Relaxed structures from a DFT study of an In dangling bond (backed by two As and one O) near the interface of HfO2 on In-terminated InAs(001)

They can include metastable forms and reference structures, such as a clean host or a free molecule. Learned potentials proposed many of the starting structures, and made any amorphous part.

A reaction's end (As40ClH2Hf42In48O95, net moment 1 μB), relaxed in r2SCAN:
228
Lattice="12.2171 0 0 0 12.2171 0 -0.5656 0.4822 28.2393" pbc="T T T"
O 0.863 0.738 0.047
In 12.029 2.762 0.249
In 5.896 3.263 0.217
In 8.621 6.883 0.414
In 9.288 11.905 0.457
In 2.861 0.118 0.717
In 2.761 6.523 0.76
As 10.671 7.963 1.606
As 1.207 4.632 1.709
As 7.373 4.9 1.708
As 7.353 10.786 1.785
As 10.364 1.62 1.854
As 4.564 1.675 1.924
As 4.53 8.032 1.862
As 1.311 10.694 2.021
In 2.894 3.244 3.243
In 11.908 6.228 3.204
In 9.03 9.289 3.24
In 8.852 3.298 3.271
In 5.973 0.109 3.433
In 12.004 0.134 3.357
In 5.898 6.339 3.361
In 2.897 9.28 3.502
As 1.356 1.712 4.797
As 10.441 4.737 4.819
As 4.344 4.786 4.835
As 1.271 7.681 4.829
As 7.492 7.827 4.841
As 7.448 1.726 4.888
As 10.446 10.844 4.861
As 4.421 10.853 4.969
In 12.032 3.221 6.319
In 12.008 9.288 6.329
In 2.835 0.195 6.379
In 8.963 0.167 6.398
In 5.867 3.247 6.362
In 2.808 6.248 6.406
In 8.943 6.265 6.372
In 5.978 9.32 6.422
As 4.336 1.734 7.908
As 10.531 1.685 7.87
As 1.266 4.755 7.936
As 7.386 4.777 7.898
As 4.396 7.78 7.876
As 10.471 7.792 7.887
As 1.345 10.804 7.859
As 7.478 10.848 7.969
In 8.987 3.246 9.325
In 5.865 0.173 9.388
In 2.817 3.254 9.45
In 2.9 9.309 9.41
In 12.014 12.305 9.369
In 5.875 6.296 9.466
In 11.974 6.319 9.462
In 8.985 9.265 9.494
As 7.445 1.731 10.804
As 1.259 1.67 10.883
As 10.389 4.806 10.941
As 4.435 10.806 10.949
As 4.286 4.839 10.995
As 1.334 7.839 10.968
As 10.615 10.729 10.975
As 7.391 7.794 11.051
In 8.91 12.273 12.21
In 11.896 3.194 12.35
In 5.994 3.342 12.305
In 2.844 12.369 12.327
In 2.725 6.324 12.605
In 8.902 6.279 12.603
In 5.924 9.342 12.651
In 0.031 9.39 12.674
As 4.498 1.696 13.632
As 10.206 1.709 13.732
As 1.229 4.552 13.992
As 7.717 10.818 13.994
As 7.318 4.715 14.145
As 10.707 7.594 14.06
As 4.177 7.932 14.149
As 1.518 11.092 14.183
In 5.943 12.379 15.128
In 3.086 3.155 15.215
In 11.897 0.519 15.266
In 8.507 2.739 15.503
In 11.548 5.508 15.517
In 5.533 6.099 15.493
In 9.745 9.445 15.638
In 3.175 9.76 15.941
O 10.066 4.146 16.136
O 3.866 4.898 16.081
O 11.226 10.887 16.05
Cl 6.646 8.615 16.173
O 4.922 10.992 16.271
O 6.668 1.725 16.442
H 8.068 8.932 16.456
O 2.71 1.718 16.606
O -0.135 2.03 16.791
O 9.413 1.709 17.186
O 1.559 9.271 17.33
O 10.859 8.403 17.53
O 11.783 5.388 17.694
O 5.61 6.243 17.69
O 8.438 6.542 17.684
Hf 10.694 3.231 17.838
O 4.107 9.051 17.814
Hf -0.233 10.183 17.79
Hf 1.463 1.731 18.041
Hf 3.845 5.274 18.091
Hf 5.656 10.35 18.156
Hf 5.832 1.832 18.278
O 4.657 3.348 18.322
O 0.797 11.967 18.314
O 7.551 11.339 18.449
Hf 10.243 6.751 18.499
O 4.942 12.299 18.527
O 2.251 3.903 18.578
O 10.119 10.893 18.609
O 2.281 6.54 18.715
Hf 9.066 0.487 18.782
Hf 7.06 6.795 19.01
Hf 2.576 8.677 19.098
O 6.907 8.879 19.1
O 0.087 3.097 19.214
O 9.746 4.598 19.165
O 7.546 2.017 19.277
Hf 0.749 5.171 19.46
O 10.022 2.112 19.646
O 2.596 1.277 19.691
O 0.472 9.633 19.701
Hf 8.628 9.964 19.757
O 2.905 10.593 19.778
O 9.051 7.794 19.88
O 11.761 6.89 19.971
O 4.344 5.103 20.074
O 7.232 5.071 20.092
O 4.34 7.908 20.182
O 5.349 10.464 20.227
Hf 3.446 3.22 20.27
Hf 8.465 3.496 20.329
Hf 1.244 11.529 20.432
O 5.036 1.915 20.453
Hf 4.254 12.132 20.471
O 11.727 12.524 20.582
O 8.985 11.856 20.727
O 2.123 4.932 21.004
Hf 11.533 2.379 21.108
O 1.841 7.869 21.133
Hf -0.053 8.433 21.291
O 10.231 9.553 21.258
O -0.299 4.548 21.395
Hf 3.463 6.517 21.425
O 6.886 7.302 21.487
Hf 5.629 8.909 21.481
O 7.684 9.774 21.72
O 1.245 2.534 21.809
O 2.662 12.183 21.85
O 5.812 12.358 21.907
O 9.723 3.235 21.993
O 6.978 3.289 22.042
Hf 8.881 7.958 22.026
O 8.88 5.856 22.055
Hf 10.566 11.523 22.087
O 0.41 10.47 22.185
O 3.728 2.946 22.31
Hf 6.905 5.308 22.343
O 5.001 5.618 22.523
Hf 5.505 1.977 22.604
O 11.201 1.177 22.721
O 10.859 7.449 22.657
Hf 10.561 5.104 22.818
O 4.234 8.068 22.77
Hf 1.415 4.481 22.896
Hf 2.319 1.47 23.235
O 5.586 10.114 23.221
Hf 7.151 11.42 23.17
O 2.734 5.888 23.33
O 9.03 12.281 23.392
O 0.086 5.653 23.841
Hf 9.833 1.956 23.979
O 8.608 8.066 23.987
O 10.837 10.644 24.049
O 4.082 1.066 24.102
O 6.694 1.07 24.096
O 11.099 3.523 24.131
O 1.87 3.17 24.331
O 1.025 0.434 24.364
O 6.856 5.357 24.357
Hf 4.536 6.149 24.438
Hf 0.722 10.601 24.378
Hf 4.268 9.264 24.546
O 9.831 5.746 24.687
O 0.383 8.594 24.695
O 2.743 10.584 24.718
Hf 10.594 7.834 24.817
O 8.386 3.039 24.886
O 7.767 10.548 24.966
O 5.765 7.828 25.066
O 3.198 7.659 25.256
O 4.141 4.539 25.426
O 10.631 0.964 25.53
Hf 11.589 4.82 25.722
Hf 7.477 8.597 25.725
Hf 9.619 11.216 25.672
Hf 8.258 4.883 25.892
Hf 7.003 1.835 25.952
O 5.059 10.449 26.043
Hf 3.917 12.257 25.997
Hf 1.359 7.38 26.098
O 9.719 9.145 26.053
O 1.38 5.348 26.184
Hf 0.334 1.014 26.3
Hf 2.54 3.676 26.3
O 11.534 6.828 26.262
O 0.201 11.118 26.325
O 2.426 1.447 26.517
O 8.219 0.501 26.647
O 0.268 3.134 26.576
O 8.102 6.771 26.613
O 5.28 1.269 26.695
O 6.91 3.652 26.971
O 10.032 4.347 26.971
H 2.903 6.725 27.407
O 1.024 8.461 27.739
O 6.929 8.911 27.665
O 10.079 11.188 27.684
O 3.501 11.484 27.85
O 3.374 4.085 27.996
In -0.408 10.014 28.174
In 5.176 10.108 28.21

A reaction's end (As40ClH2Hf42In48O95, net moment 1 μB), relaxed in r2SCAN:
228
Lattice="12.2171 0 0 0 12.2171 0 -0.5656 0.4822 28.2393" pbc="T T T"
O 0.846 0.734 0.036
In 12.014 2.753 0.225
In 5.903 3.25 0.174
In 8.618 6.888 0.403
In 9.295 11.896 0.427
In 2.873 0.139 0.662
In 2.754 6.527 0.756
As 10.663 7.974 1.606
As 1.193 4.633 1.701
As 7.354 4.902 1.695
As 10.352 1.618 1.845
As 7.352 10.794 1.776
As 4.562 1.683 1.916
As 4.523 8.041 1.859
As 1.316 10.714 1.99
In 2.879 3.244 3.234
In 11.895 6.231 3.198
In 9.015 9.294 3.24
In 11.993 0.13 3.341
In 8.833 3.299 3.255
In 5.961 0.108 3.428
In 5.878 6.338 3.352
In 2.883 9.293 3.488
As 1.33 1.718 4.794
As 10.415 4.744 4.813
As 4.319 4.793 4.836
As 1.253 7.697 4.824
As 7.46 7.836 4.84
As 7.427 1.735 4.887
As 10.428 10.855 4.863
As 4.399 10.861 4.968
In 12 3.225 6.323
In 11.983 9.293 6.339
In 2.806 0.2 6.384
In 8.936 0.173 6.41
In 5.844 3.256 6.371
In 2.783 6.259 6.415
In 8.915 6.273 6.373
In 5.942 9.318 6.438
As 4.302 1.746 7.909
As 10.493 1.703 7.885
As 1.226 4.77 7.937
As 7.352 4.798 7.906
As 4.342 7.8 7.904
As 10.429 7.805 7.891
As 1.311 10.818 7.87
As 7.441 10.856 7.977
In 5.816 0.174 9.407
In 8.951 3.27 9.358
In 11.976 12.316 9.395
In 2.782 3.265 9.462
In 5.84 6.315 9.494
In 11.923 6.325 9.48
In 2.834 9.321 9.467
In 8.947 9.277 9.523
As 7.393 1.747 10.806
As 1.22 1.69 10.895
As 10.348 4.828 10.979
As 4.234 4.858 11
As 1.214 7.877 11.002
As 10.581 10.736 10.997
As 4.391 10.82 10.979
As 7.356 7.806 11.076
In 8.883 12.309 12.221
In 5.949 3.357 12.331
In 11.869 3.208 12.397
In 2.769 12.365 12.374
In 2.639 6.344 12.595
In 8.859 6.298 12.67
In 5.876 9.34 12.706
In -0.091 9.38 12.804
As 4.427 1.723 13.635
As 10.183 1.714 13.755
As 1.171 4.604 14.021
As 7.667 10.867 13.987
As 4.097 7.92 14.106
As 7.271 4.72 14.158
As 10.504 7.702 14.226
As 1.459 11.08 14.226
In 5.891 12.422 15.137
In 3.066 3.222 15.245
In 11.789 0.453 15.341
In 8.487 2.751 15.539
In 11.475 5.571 15.545
In 5.559 6.217 15.523
In 9.336 9.491 15.794
In 3.206 9.732 15.944
Cl 6.762 8.457 16.006
O 10.053 4.14 16.149
O 3.88 4.949 16.08
O 11.087 10.817 16.06
O 4.962 10.951 16.242
O 6.668 1.738 16.439
O 2.703 1.734 16.58
O -0.151 2.003 16.8
O 9.41 1.711 17.206
O 1.6 9.276 17.313
H 8.762 9.541 17.448
O 11.013 8.328 17.626
O 11.8 5.35 17.699
O 5.63 6.229 17.712
O 8.501 6.491 17.68
Hf -0.244 10.126 17.748
O 4.145 9.033 17.808
Hf 10.708 3.227 17.851
Hf 1.467 1.705 18.029
Hf 3.869 5.267 18.099
Hf 5.706 10.317 18.13
Hf 5.854 1.827 18.296
O 4.668 3.335 18.308
O 0.829 11.95 18.291
Hf 10.286 6.723 18.534
O 7.565 11.381 18.499
O 4.966 12.282 18.497
O 2.271 3.896 18.579
O 2.298 6.528 18.72
O 10.225 10.983 18.681
Hf 9.092 0.496 18.824
Hf 7.112 6.787 18.977
Hf 2.599 8.668 19.087
O 6.912 8.857 19.087
O 0.112 3.076 19.215
O 9.787 4.589 19.198
O 7.564 2.044 19.292
Hf 0.776 5.15 19.462
O 2.615 1.258 19.67
O 10.043 2.118 19.67
O 0.505 9.617 19.683
Hf 8.689 9.938 19.667
O 2.933 10.577 19.766
O 9.066 7.773 19.874
O 11.794 6.848 20.013
O 4.359 5.078 20.085
O 7.254 5.076 20.094
O 4.356 7.892 20.175
O 5.37 10.449 20.196
Hf 3.453 3.205 20.268
Hf 8.487 3.505 20.348
O 5.049 1.903 20.436
Hf 1.261 11.515 20.387
Hf 4.273 12.112 20.44
O 11.763 12.53 20.591
O 8.989 11.846 20.77
O 2.14 4.927 21.013
Hf 11.561 2.372 21.115
O 1.87 7.868 21.134
O 10.258 9.542 21.232
Hf -0.023 8.428 21.281
O -0.275 4.521 21.412
Hf 3.483 6.51 21.423
O 6.908 7.296 21.496
Hf 5.654 8.9 21.452
O 7.708 9.756 21.68
O 1.286 2.53 21.795
O 2.684 12.173 21.828
O 5.843 12.348 21.873
O 9.741 3.225 22.018
O 6.993 3.291 22.04
Hf 8.9 7.964 22.007
O 8.904 5.85 22.052
Hf 10.595 11.512 22.073
O 0.434 10.462 22.175
O 3.756 2.933 22.308
Hf 6.921 5.315 22.336
O 5.017 5.615 22.531
Hf 5.533 1.963 22.582
O 11.228 1.168 22.727
O 10.879 7.453 22.658
Hf 10.584 5.103 22.818
O 4.258 8.068 22.76
Hf 1.438 4.473 22.902
Hf 7.201 11.4 23.09
Hf 2.348 1.453 23.21
O 5.62 10.113 23.196
O 2.752 5.884 23.338
O 9.069 12.264 23.426
O 0.108 5.653 23.842
Hf 9.852 1.961 23.966
O 8.629 8.059 23.979
O 10.864 10.619 24.038
O 4.105 1.05 24.096
O 6.726 1.065 24.062
O 11.127 3.521 24.14
O 1.902 3.153 24.329
O 1.056 0.432 24.361
O 6.878 5.356 24.358
Hf 4.552 6.149 24.441
Hf 0.751 10.598 24.355
Hf 4.298 9.266 24.519
O 9.85 5.743 24.69
O 0.413 8.594 24.689
O 2.77 10.581 24.701
Hf 10.616 7.839 24.802
O 8.41 3.039 24.887
O 7.782 10.536 24.926
O 5.786 7.829 25.056
O 3.223 7.667 25.256
O 10.647 0.964 25.527
O 4.161 4.548 25.45
Hf 9.623 11.215 25.626
Hf 11.609 4.824 25.721
Hf 7.5 8.6 25.703
Hf 7.015 1.827 25.918
Hf 8.27 4.885 25.879
O 9.733 9.148 26.042
O 5.08 10.455 26.027
Hf 3.937 12.251 25.977
Hf 1.38 7.384 26.087
O 1.401 5.352 26.181
Hf 0.342 1.009 26.281
Hf 2.549 3.672 26.295
O 11.555 6.834 26.253
O 0.234 11.118 26.313
O 2.442 1.433 26.543
O 8.22 0.492 26.627
O 0.295 3.136 26.574
O 8.114 6.769 26.613
O 5.291 1.278 26.682
O 6.922 3.645 26.958
O 10.055 4.343 26.977
H 2.92 6.724 27.416
O 1.032 8.462 27.735
O 6.941 8.918 27.653
O 10.087 11.188 27.657
O 3.523 11.476 27.843
O 3.366 4.063 28.009
In -0.402 10.021 28.139
In 5.188 10.106 28.188

A reaction's end (As40ClHHf42In48O95), relaxed in r2SCAN:
227
Lattice="12.2171 0 0 0 12.2171 0 -0.5656 0.4822 28.2393" pbc="T T T"
O 0.86 0.73 0.046
In 12.037 2.753 0.248
In 5.905 3.263 0.22
In 8.63 6.882 0.423
In 9.304 11.904 0.45
In 2.873 0.124 0.699
In 2.772 6.525 0.765
As 10.678 7.972 1.613
As 1.214 4.634 1.71
As 7.377 4.903 1.718
As 7.363 10.793 1.781
As 10.37 1.622 1.859
As 4.569 1.679 1.928
As 4.538 8.037 1.87
As 1.323 10.704 2.019
In 2.902 3.251 3.247
In 11.919 6.235 3.207
In 9.036 9.303 3.244
In 8.861 3.305 3.277
In 5.983 0.115 3.433
In 12.014 0.139 3.36
In 5.907 6.348 3.372
In 2.904 9.291 3.505
As 1.36 1.724 4.804
As 10.449 4.749 4.826
As 4.348 4.797 4.845
As 1.277 7.694 4.837
As 7.496 7.847 4.85
As 7.452 1.736 4.895
As 10.452 10.856 4.871
As 4.428 10.866 4.974
In 12.041 3.237 6.329
In 12.016 9.303 6.338
In 2.845 0.211 6.382
In 8.968 0.183 6.408
In 5.875 3.262 6.369
In 2.814 6.263 6.416
In 8.96 6.292 6.373
In 5.978 9.335 6.435
As 10.535 1.706 7.881
As 4.336 1.756 7.919
As 7.391 4.811 7.893
As 4.388 7.804 7.897
As 10.488 7.807 7.906
As 1.355 10.824 7.867
As 1.273 4.773 7.953
As 7.476 10.87 7.984
In 8.997 3.295 9.317
In 5.857 0.193 9.401
In 2.893 9.333 9.438
In -0.185 12.332 9.374
In 2.822 3.274 9.472
In 5.875 6.315 9.473
In 11.996 6.341 9.491
In 8.992 9.287 9.497
As 7.429 1.797 10.779
As 1.261 1.695 10.91
As 10.408 4.823 10.96
As 4.291 4.864 11.016
As 1.347 7.858 11.021
As 10.638 10.742 10.975
As 4.418 10.842 10.98
As 7.407 7.804 11.051
In 8.976 12.388 12.114
In 5.997 3.377 12.339
In 11.924 3.233 12.393
In 2.809 12.385 12.381
In 8.907 6.282 12.612
In 5.927 9.351 12.624
In 2.779 6.367 12.657
In 0.013 9.389 12.721
As 4.466 1.742 13.648
As 10.219 1.739 13.75
As 7.658 10.988 13.848
As 1.227 4.628 14.037
As 10.629 7.65 14.124
As 7.332 4.74 14.175
As 4.253 7.983 14.19
As 1.485 11.091 14.239
In 5.887 12.427 15.158
In 11.817 0.468 15.322
In 3.087 3.216 15.262
In 9.425 9.628 15.323
In 8.505 2.74 15.528
In 11.507 5.54 15.559
In 5.622 6.207 15.551
In 3.184 9.763 15.961
O 11.013 10.839 16.045
O 3.928 4.957 16.071
O 10.054 4.14 16.166
O 4.986 10.934 16.247
Cl 7.247 8.802 16.369
O 6.683 1.731 16.455
O 2.711 1.72 16.593
O -0.146 2.024 16.783
O 9.423 1.678 17.197
O 1.541 9.254 17.31
O 10.846 8.336 17.566
O 11.779 5.359 17.712
O 5.616 6.329 17.704
Hf -0.324 10.076 17.739
O 8.437 6.414 17.753
O 4.128 9.039 17.801
Hf 10.701 3.211 17.858
Hf 1.451 1.683 18.024
Hf 3.857 5.301 18.082
Hf 5.702 10.326 18.151
Hf 5.842 1.835 18.298
O 4.678 3.367 18.303
O 0.764 11.942 18.279
Hf 10.234 6.709 18.537
O 7.566 11.32 18.5
O 4.963 12.287 18.495
O 2.268 3.922 18.558
O 10.119 10.858 18.645
O 2.277 6.542 18.702
Hf 9.087 0.463 18.805
Hf 7.075 6.775 19.059
Hf 2.576 8.67 19.079
O 0.111 3.067 19.215
O 9.775 4.56 19.216
O 6.859 8.856 19.239
O 7.563 1.996 19.286
Hf 0.762 5.151 19.46
O 2.61 1.289 19.662
O 10.032 2.088 19.659
O 0.447 9.603 19.672
O 2.892 10.594 19.729
Hf 8.623 9.946 19.796
O 9.038 7.775 19.895
O 11.765 6.854 19.996
O 7.23 5.038 20.119
O 4.359 5.117 20.06
Hf 3.462 3.225 20.238
O 4.325 7.909 20.178
O 5.326 10.472 20.219
O 5.048 1.91 20.424
Hf 8.473 3.47 20.353
Hf 1.213 11.485 20.388
Hf 4.238 12.131 20.442
O 11.722 12.509 20.585
O 8.986 11.842 20.761
O 2.14 4.914 21
Hf 11.542 2.36 21.116
O 1.845 7.864 21.126
Hf -0.052 8.412 21.287
O 10.227 9.53 21.276
O -0.286 4.524 21.405
Hf 3.473 6.514 21.426
Hf 5.643 8.904 21.45
O 6.891 7.276 21.517
O 7.691 9.76 21.748
O 1.242 2.517 21.814
O 2.64 12.164 21.813
O 5.808 12.351 21.893
O 9.733 3.212 22.011
Hf 8.884 7.933 22.048
O 6.987 3.264 22.059
O 8.889 5.833 22.067
Hf 10.573 11.503 22.103
O 0.407 10.445 22.174
O 3.726 2.916 22.282
Hf 6.91 5.285 22.362
O 5.002 5.58 22.525
Hf 5.504 1.959 22.599
O 11.205 1.156 22.73
O 10.867 7.431 22.669
Hf 10.576 5.085 22.826
O 4.26 8.042 22.764
Hf 1.431 4.46 22.895
Hf 2.319 1.442 23.212
O 5.581 10.109 23.202
Hf 7.148 11.409 23.164
O 2.738 5.88 23.328
O 9.036 12.257 23.424
O 0.1 5.629 23.846
Hf 9.838 1.944 23.985
O 8.616 8.044 24.005
O 4.08 1.044 24.091
O 6.692 1.059 24.093
O 11.105 3.506 24.145
O 10.849 10.624 24.059
O 1.889 3.145 24.326
O 1.034 0.418 24.363
O 6.862 5.347 24.374
Hf 4.542 6.137 24.435
Hf 0.735 10.585 24.377
Hf 4.281 9.251 24.533
O 9.843 5.732 24.698
O 0.393 8.581 24.702
O 2.754 10.569 24.705
Hf 10.604 7.822 24.827
O 8.392 3.028 24.893
O 7.76 10.528 24.963
O 5.771 7.817 25.069
O 3.205 7.65 25.25
O 4.149 4.527 25.423
O 10.639 0.949 25.536
Hf 11.603 4.808 25.727
Hf 7.481 8.582 25.733
Hf 9.612 11.204 25.661
Hf 7.004 1.826 25.949
Hf 8.27 4.872 25.902
O 5.062 10.437 26.037
Hf 3.92 12.241 25.987
Hf 1.372 7.37 26.102
O 9.723 9.137 26.059
O 1.395 5.339 26.187
Hf 0.34 1 26.298
Hf 2.549 3.661 26.296
O 11.547 6.817 26.269
O 0.234 11.106 26.328
O 2.433 1.43 26.529
O 8.217 0.489 26.644
O 0.285 3.124 26.577
O 8.111 6.758 26.627
O 5.278 1.258 26.684
O 6.918 3.639 26.981
O 10.046 4.332 26.98
H 2.92 6.721 27.415
O 1.034 8.454 27.743
O 6.934 8.903 27.672
O 10.091 11.186 27.675
O 3.511 11.474 27.848
O 3.383 4.071 27.992
In -0.395 10.015 28.171
In 5.184 10.105 28.208

A reaction's end (As40ClH2Hf42In48O95, net moment 1 μB), relaxed in HSE06:
228
Lattice="12.2171 0 0 0 12.2171 0 -0.5656 0.4822 28.2393" pbc="T T T"
O 0.898 0.747 0.051
In 5.904 3.292 0.234
In 12.051 2.765 0.261
In 8.616 6.89 0.417
In 9.301 11.894 0.464
In 2.868 0.113 0.75
In 2.741 6.542 0.775
As 10.66 7.967 1.623
As 1.211 4.637 1.733
As 7.382 4.908 1.729
As 7.358 10.787 1.793
As 10.379 1.616 1.854
As 4.566 1.691 1.93
As 4.525 8.036 1.87
As 1.31 10.702 2.047
In 11.899 6.232 3.216
In 2.897 3.244 3.264
In 8.863 3.291 3.275
In 9.023 9.287 3.256
In 5.972 0.118 3.431
In 12 0.139 3.378
In 5.892 6.343 3.369
In 2.899 9.281 3.516
As 1.356 1.713 4.811
As 10.442 4.734 4.826
As 4.347 4.787 4.845
As 1.271 7.683 4.836
As 7.486 7.826 4.85
As 7.452 1.725 4.888
As 10.443 10.843 4.87
As 4.425 10.858 4.969
In 12.032 3.221 6.328
In 12.009 9.289 6.334
In 2.84 0.193 6.384
In 8.961 0.166 6.403
In 5.873 3.245 6.364
In 2.808 6.249 6.409
In 8.942 6.263 6.373
In 5.975 9.322 6.425
As 4.342 1.733 7.909
As 10.53 1.684 7.872
As 1.269 4.754 7.938
As 7.389 4.773 7.899
As 4.396 7.78 7.877
As 10.472 7.789 7.887
As 1.345 10.806 7.859
As 7.477 10.846 7.97
In 8.985 3.243 9.326
In 5.868 0.17 9.389
In 2.821 3.252 9.447
In 2.901 9.31 9.404
In 12.014 12.306 9.368
In 5.877 6.293 9.462
In 11.974 6.314 9.459
In 8.987 9.264 9.489
As 7.448 1.726 10.802
As 1.264 1.667 10.878
As 10.392 4.799 10.937
As 4.433 10.805 10.944
As 4.291 4.835 10.99
As 1.338 7.836 10.956
As 7.396 7.789 11.042
As 10.613 10.729 10.97
In 8.908 12.269 12.209
In 11.902 3.189 12.342
In 5.99 3.328 12.298
In 2.842 12.364 12.324
In 2.735 6.333 12.593
In 8.904 6.271 12.592
In 5.927 9.339 12.633
In 0.034 9.383 12.655
As 4.495 1.688 13.628
As 10.216 1.7 13.724
As 1.237 4.559 13.972
As 10.719 7.58 14.04
As 7.709 10.813 13.983
As 7.32 4.703 14.13
As 4.193 7.927 14.143
As 1.516 11.079 14.171
In 5.94 12.373 15.126
In 3.082 3.157 15.198
In 11.899 0.508 15.258
In 8.523 2.74 15.49
In 11.561 5.503 15.504
In 5.532 6.08 15.479
In 9.761 9.44 15.607
In 3.181 9.757 15.937
O 11.231 10.881 16.043
O 10.088 4.142 16.114
O 3.875 4.885 16.072
Cl 6.645 8.635 16.158
O 4.919 10.993 16.269
O 6.663 1.714 16.433
H 8.037 8.893 16.407
O 2.683 1.739 16.588
O -0.147 1.999 16.797
O 9.398 1.731 17.185
O 1.566 9.287 17.326
O 10.866 8.407 17.53
O 11.784 5.395 17.683
O 5.619 6.242 17.671
O 8.443 6.556 17.68
Hf 10.696 3.236 17.827
O 4.108 9.058 17.808
Hf -0.235 10.183 17.787
Hf 1.459 1.731 18.04
Hf 3.852 5.276 18.081
Hf 5.654 10.355 18.161
Hf 5.838 1.831 18.271
O 4.666 3.351 18.329
O 0.8 11.967 18.33
Hf 10.248 6.755 18.492
O 7.553 11.342 18.453
O 4.947 12.301 18.529
O 2.259 3.91 18.574
O 10.115 10.898 18.598
O 2.288 6.542 18.702
Hf 9.066 0.493 18.777
Hf 7.067 6.802 19.002
O 9.743 4.594 19.144
Hf 2.58 8.685 19.095
O 6.909 8.884 19.089
O 0.089 3.104 19.204
O 7.55 2.02 19.267
Hf 0.76 5.175 19.45
O 10.025 2.114 19.638
O 2.607 1.297 19.684
O 0.475 9.632 19.697
Hf 8.628 9.971 19.754
O 2.905 10.598 19.782
O 9.047 7.798 19.875
O 11.759 6.886 19.964
O 4.343 5.118 20.062
O 7.242 5.081 20.09
O 4.333 7.923 20.188
O 5.349 10.469 20.228
Hf 3.466 3.225 20.255
Hf 8.467 3.501 20.319
O 5.047 1.91 20.449
Hf 1.239 11.522 20.433
Hf 4.253 12.138 20.47
O 11.734 12.528 20.598
O 8.996 11.856 20.714
O 2.128 4.923 20.995
Hf 11.53 2.383 21.105
O 1.833 7.864 21.117
Hf -0.058 8.434 21.283
O 10.225 9.552 21.255
O -0.296 4.548 21.397
Hf 3.461 6.52 21.421
O 6.884 7.309 21.485
Hf 5.626 8.915 21.486
O 7.68 9.777 21.719
O 1.222 2.533 21.834
O 2.654 12.192 21.84
O 5.802 12.357 21.92
O 9.722 3.248 21.98
O 6.973 3.295 22.033
Hf 8.876 7.961 22.022
O 8.877 5.865 22.059
Hf 10.562 11.523 22.089
O 0.399 10.46 22.184
O 3.724 2.926 22.294
Hf 6.903 5.312 22.339
O 4.999 5.621 22.52
Hf 5.506 1.975 22.606
O 11.168 1.183 22.713
O 10.857 7.456 22.657
Hf 10.556 5.102 22.817
O 4.234 8.065 22.775
Hf 1.412 4.478 22.886
Hf 2.32 1.472 23.238
O 5.58 10.108 23.227
Hf 7.138 11.419 23.19
O 2.727 5.894 23.312
O 9.02 12.268 23.395
O 0.078 5.637 23.836
Hf 9.827 1.949 23.992
O 8.607 8.072 23.984
O 4.082 1.067 24.103
O 6.695 1.074 24.1
O 11.073 3.524 24.134
O 10.836 10.647 24.057
O 1.87 3.176 24.327
O 1.017 0.434 24.362
O 6.864 5.353 24.351
Hf 4.521 6.161 24.428
Hf 0.715 10.606 24.389
Hf 4.26 9.263 24.554
O 9.829 5.75 24.688
O 0.374 8.6 24.709
O 2.738 10.587 24.717
Hf 10.588 7.836 24.812
O 8.38 3.029 24.903
O 7.755 10.546 24.982
O 5.755 7.83 25.068
O 3.186 7.661 25.261
O 4.128 4.554 25.413
O 10.632 0.953 25.531
Hf 11.58 4.82 25.721
Hf 7.477 8.585 25.73
Hf 9.613 11.209 25.68
Hf 8.255 4.879 25.892
Hf 7.002 1.829 25.967
O 9.699 9.139 26.049
Hf 3.904 12.257 26.005
Hf 1.346 7.383 26.11
O 5.031 10.439 26.061
O 1.37 5.352 26.188
Hf 0.343 1.019 26.303
Hf 2.542 3.687 26.294
O 11.532 6.828 26.252
O 0.216 11.125 26.335
O 2.425 1.459 26.49
O 0.259 3.137 26.584
O 8.09 6.763 26.627
O 8.225 0.499 26.665
O 5.284 1.246 26.691
O 6.902 3.645 26.98
O 10.029 4.353 26.97
H 2.881 6.727 27.424
O 6.919 8.903 27.668
O 10.086 11.176 27.69
O 0.999 8.459 27.755
O 3.501 11.502 27.867
O 3.397 4.078 27.982
In -0.394 10.034 28.196
In 5.177 10.115 28.218
